Calculated properties

compound  space group  system  functional  remark  result
La₄GeBiTe₂  P2/m  point defect Gd_La (next to 1 Bi, 2 Ge and 3 Te), on 1 of 16 sublattice sites  HSE06 hybrid DFT  -  cell spin magnetic moment 7.067 Bohr magnetons; maximum site-projected spin moment 6.928 Bohr magnetons
RhNiCuGa  -  (110) film, approximately 8 Å thick  DFT (PBEsol)  -  workfunction 4.96 eV
PtCo₂CuAl₄  I4/mmm  -  DFT (PBEsol)  -  R at 589 nm 41.46 %; index of refraction at 589 nm 3.142; optical extinction coefficient at a wavelength of 589 nm 2.077; index of refraction at 193 nm 1.694; optical extinction coefficient at a wavelength of 193 nm 2.285
DyCu₄In  F4̄3m  point defect Sn_In, on 1 of 4 sublattice sites  HSE06 hybrid DFT  doubtful: the cells may be in different spin or electronic states, so their differences needn't come from the stated change  electronic DOS in a window of about ±0.4 eV centered on the Fermi energy 0.568 states/eV per atom; spin polarisation near the Fermi level -73.68 %; cell spin magnetic moment 18.9 Bohr magnetons; maximum site-projected spin moment 4.626 Bohr magnetons
BaPtBi3  Pmn21  (010) surface, 6.5 Å film  r2SCAN+D3(BJ)  -  electronic DOS in a window of about ±0.2 eV centered on the Fermi energy 0.704 states/eV per atom
In₃Ga₃SeTe₅  Cm  sheet, 2L  r2SCAN+D4  doubtful  ionisation energy 5.15 eV
Ga₆P₅As  P31m  point defect Ge_P (site 1 of 2), on 1 of 15 sublattice sites  r2SCAN meta-GGA  doubtful  substitutional energy 1.76 eV
PdPS (palladium phosphide sulfide)  P2₁3  neutral point defect v_S, 24-site supercell  SOGGA11  -  electronic DOS in a window of about ±0.4 eV centered on the Fermi energy 0.456 states/eV per atom
KAuCdS2  P2/c  (010) surface, 16.0 Å film  HISS  -  ionisation energy 5.78 eV
YAgSe₂(001) surface  P4̄2₁m  8.6 Å thick  HSEsol  -  ionisation energy 6.13 eV
NaScIn₂Cl₆  R3  point defect Hg_In (site 2 of 2), on 1 of 8 sublattice sites  HLE17  -  cell spin magnetic moment 1 Bohr magnetons; maximum site-projected spin moment 0.483 Bohr magnetons
Ca2Au3InGa4  P-4m2  -  r2SCAN meta-GGA  -  lattice constant a 4.299 angstrom; cell parameter along the c axis 11.24 angstrom; ρ 8.512 g/cm3; avg. NN distance rNN 2.717 angstrom; average distance from Ga to its 4 nearest neighbors 2.631 angstrom
Cu₂SiS₃  Cmc2₁  point defect Pd_Cu, on 1 of 12 sublattice sites  DFT (PBEsol)  doubtful  cell spin magnetic moment 0.345 Bohr magnetons; maximum site-projected spin moment 0.103 Bohr magnetons
ordered Mg₀.₆₂₅Zn₀.₃₇₅O  Pm  -  HSE06 hybrid DFT  doubtful: it includes the strain energy of another functional's geometry  mixing energy relative to ZnO and MgO in the R3m structure -7.885 meV/atom
Fe₇Pt₃Ni₂  P2/m  point defect Mo_Fe (site 4 of 5), on 1 of 14 sublattice sites  r2SCAN meta-GGA  doubtful  electronic DOS in a window of about ±0.4 eV centered on the Fermi energy 0.648 states/eV per atom; spin polarisation near the Fermi level -53.15 %; cell spin magnetic moment 41.13 Bohr magnetons; maximum site-projected spin moment 3.066 Bohr magnetons
CrCo3  I4/mmm  (100) surface, 5.2 Å film  r2SCAN meta-GGA  -  workfunction 4.20 eV
Li₂Ba₂ZrS₅(010) surface  C2/m  4.0 Å thick  HISS+SOC  -  computed lowest direct bandgap 3.864 eV
CuFeSe₂ (copper iron diselenide)  P4̄2m  neutral point defect v_Cu (6-fold site), 32-atom supercell, referenced to the pure elements  r2SCAN meta-GGA  -  ΔEf 0.76 eV
Ni₄ZnAl₃(110) surface  P4/mmm  4.0 Å thick  SevenNet-0 (machine-learned potential)  -  surface energy σ 1.44 J m⁻²
NbAu₂(101̄0) surface  P6/mmm  4.0 Å thick  MACE-MPA-0 (machine-learned potential)  -  surface energy σ 1.42 J m⁻²
Pd₅Ni₃  P4/mmm  point defect Co_Ni (site 2 of 2), dopant: Co, 8.33%  r2SCAN meta-GGA  -  electronic DOS in a window of about ±0.4 eV centered on the Fermi energy 0.971 states/eV per atom; spin polarisation near the Fermi level -64.55 %; cell spin magnetic moment 18.39 Bohr magnetons; maximum site-projected spin moment 2.293 Bohr magnetons
Ti2MoAu  Fm-3m  (110) surface, 6.7 Å film  optB88-vdW  doubtful: it includes the strain energy of another functional's geometry  surface energy σ 2.15 J m⁻²
AgSbSe  Pnma  -  DFT (PBEsol)  -  Hill shear modulus 11.42 GPa; modulus of elasticity (Hill average) 31.59 GPa; isotropic Poisson ratio (VRH) 0.383; longitudinal wave speed cL in a polycrystal 3.165 km s⁻¹; shear sound speed (polycrystalline) 1.380 km s⁻¹; elastic Debye temperature θD 151.9 K
In4Ga4P7As  P1  neutral In vacancy (site 1 of 4), 32-atom cell, from the pure elements  DFT (PBEsol)  doubtful  ΔEf 3.47 eV
L21 TiCu₂Al  -  point defect Nb_Ti, on 1 of 8 sublattice sites  DFT (PBEsol)  -  electronic DOS in a window of about ±0.4 eV centered on the Fermi energy 0.495 states/eV per atom
Sc₅GeS₄  -  (110) film, t_film ≈ 12 Å, surface ∥ parent {210}_cubic  mBEEF  -  workfunction 2.70 eV
Y₄Zn₃Al(101̄0) surface  R3̄m  4.3 Å thick  HSE06 hybrid DFT  -  electronic DOS in a window of about ±0.2 eV centered on the Fermi energy 0.878 states/eV per atom
Sr₃VN₃  Cmcm  neutral point defect Va_Sr (site 1 of 2), 28-site supercell  DFT (PBEsol)  -  cell spin magnetic moment 2 Bohr magnetons; maximum site-projected spin moment 0.292 Bohr magnetons
PtAuGa₂  -  (110) film, ca. 9 Å thick, in the ordered crystal's own setting  HSE06 hybrid DFT  -  workfunction 4.21 eV
Rb₇Au₅O₂  Immm  point defect N_O, on 1 of 4 sublattice sites  DFT (PBEsol)  -  substitutional energy 4.27 eV
Ba₂In₂O₅ (barium indium oxide)  C2/c  neutral point defect v_Ba (site 2 of 2), 36-atom supercell, referenced to the pure elements  r2SCAN meta-GGA  -  ΔEf 8.93 eV
Ti₂ZnAl₃  P6₃/mmc  neutral point defect v_Ti, 36-site supercell  r2SCAN meta-GGA  -  average nearest-neighbor outward relaxation at the defect site 0.020 angstrom; maximum change in position of a host atom 0.044 angstrom